Calculated properties

compound, symmetry, case, theory, third-order force as a percentage of the second-order force for classical thermal displacements, four-phonon share of heat-carrying phonon scattering in per cent, off-diagonal contribution to lattice thermal conductivity in percent
Sn₃Cs₂Sb₂S₁₀, P2₁/c, 300 K, r²SCAN+rVV10, 18, 11, 22
CaLa2Te4, P2/m, at 600 K, r²SCAN+rVV10, 28, 13, 9